crystal; symmetry; theory; offset of the lowest direct bandgap above the fundamental bandgap in one-shot GW before excitonic corrections [eV]
monoclinic Si3O6I; C2/m; G₀W₀@r²SCAN; 0.10
monoclinic AlLaN2; P2_1/c; G₀W₀@r²SCAN; 0.13